* tetragonal Nb₄V₁₂BeSiB₈ [P4/mcc]: DFT-r2SCAN calculated density 6.28 g/cm³, energy relative to competing phases 65 meV/atom, cohesive energy (E_coh) 6.03 eV/atom, total density of states (TDOS) at E_F 0.52 per eV per atom
* monoclinic Sr₃Nb₂CS₄ [P2₁/c]: DFT-r2SCAN calculated density 4.29 g/cm³, energy relative to competing phases 72 meV/atom, cohesive energy (E_coh) 5.56 eV/atom, total density of states (TDOS) at E_F 0.17 per eV per atom
* tetragonal CaTa₂Ni₄ [I4/mmm]: DFT-r2SCAN calculated density 10.01 g/cm³, energy relative to competing phases 279 meV/atom, cohesive energy (E_coh) 5.23 eV/atom, total density of states (TDOS) at E_F 0.62 per eV per atom
* orthorhombic DyCoGe [Pnma]: DFT-r2SCAN calculated density 9.22 g/cm³, energy relative to competing phases 17 meV/atom, total density of states (TDOS) at E_F 0.45 per eV per atom
* triclinic Sc₂CrMoN₅ [P-1]: DFT-r2SCAN calculated density 5.03 g/cm³, energy relative to competing phases 155 meV/atom, cohesive energy (E_coh) 5.74 eV/atom
* triclinic Zr₂GeO₂ [P-1]: DFT-r2SCAN calculated density 6.09 g/cm³, energy relative to competing phases 63 meV/atom, cohesive energy (E_coh) 6.72 eV/atom, total density of states (TDOS) at E_F 0.17 per eV per atom
* Cu9Ge [C2]: DFT-r2SCAN calculated density 9.09 g/cm³, energy relative to competing phases 2 meV/atom, cohesive energy (E_coh) 3.89 eV/atom, total density of states (TDOS) at E_F 0.25 per eV per atom
* monoclinic MgMn₂MoO₆ [P2₁]: r2SCAN+U calculated density 4.66 g/cm³, energy relative to competing phases 151 meV/atom
* monoclinic AlHfVO₆ [P2₁/c]: DFT-r2SCAN calculated density 6.65 g/cm³, energy relative to competing phases 29 meV/atom, cohesive energy (E_coh) 6.66 eV/atom
* L12 CoNi₃: DFT-r2SCAN calculated density 9.20 g/cm³, energy relative to competing phases 26 meV/atom, cohesive energy (E_coh) 4.66 eV/atom, total density of states (TDOS) at E_F 1.11 per eV per atom
* Th3IrH4O4 [Amm2]: r2SCAN+rVV10 calculated density 11.09 g/cm³, cohesive energy (E_coh) 6.31 eV/atom, total density of states (TDOS) at E_F 0.237 per eV per atom
* monoclinic Mg₃MnVO₅ [Cm]: r2SCAN+U calculated density 4.39 g/cm³, energy relative to competing phases 36 meV/atom
* cubic TiMn₇Ni₈As₈ [F-43m]: DFT-r2SCAN calculated density 7.02 g/cm³, energy relative to competing phases 2 meV/atom, cohesive energy (E_coh) 4.11 eV/atom, total density of states (TDOS) at E_F 0.30 per eV per atom
* cubic silicon(IV) fluoride (SiF₄) [I-43m]: r2SCAN+D4 calculated density 2.34 g/cm³, energy relative to competing phases -3342 meV/atom [experiment: density = 2.12 g/cm³ (cubic)]
* rhombohedral Y₅B [R-3m]: DFT-r2SCAN calculated density 4.55 g/cm³, energy relative to competing phases 50 meV/atom, cohesive energy (E_coh) 4.57 eV/atom, total density of states (TDOS) at E_F 0.70 per eV per atom
* Ba3BiSnO4 [Pmmn]: DFT-r2SCAN calculated density 6.67 g/cm³, energy relative to competing phases 125 meV/atom, cohesive energy (E_coh) 4.72 eV/atom
* tetragonal iron monoaluminide (FeAl) [P4/mmm]: r2SCAN+rVV10 calculated density 5.50 g/cm³, cohesive energy (E_coh) 4.53 eV/atom, total density of states (TDOS) at E_F 0.517 per eV per atom [experiment: FeAl (Pm-3m): density = 5.56 g/cm³]
* orthorhombic Co₂RhSb₃ [Immm]: r2SCAN+rVV10 calculated density 9.29 g/cm³, energy relative to competing phases 269 meV/atom, cohesive energy (E_coh) 4.05 eV/atom, total density of states (TDOS) at E_F 0.49 per eV per atom
* orthorhombic Mg₄Si₂O₇(OH)₂·H₂O [Imm2]: r2SCAN+rVV10 calculated density 2.30 g/cm³, energy relative to competing phases 75 meV/atom, cohesive energy (E_coh) 5.19 eV/atom
* orthorhombic W₂NiC₂ [Pmm2]: DFT-r2SCAN calculated density 14.25 g/cm³, energy relative to competing phases 78 meV/atom, cohesive energy (E_coh) 7.23 eV/atom, total density of states (TDOS) at E_F 0.32 per eV per atom
* tetragonal La₂Cu₂O₅ [P4₂/m]: r2SCAN+U calculated density 6.57 g/cm³, energy relative to competing phases 24 meV/atom
* rhombohedral In₃N [R3m]: DFT-r2SCAN calculated density 6.95 g/cm³, cohesive energy (E_coh) 2.96 eV/atom, total density of states (TDOS) at E_F 0.30 per eV per atom
* orthorhombic ScVMoO₇ [Pnma]: r2SCAN+rVV10 calculated density 2.74 g/cm³, energy relative to competing phases 53 meV/atom, cohesive energy (E_coh) 6.20 eV/atom
* tetragonal Co₂Al₂Si [P-4c2]: DFT-r2SCAN calculated density 5.36 g/cm³, energy relative to competing phases 183 meV/atom, cohesive energy (E_coh) 4.56 eV/atom, total density of states (TDOS) at E_F 0.27 per eV per atom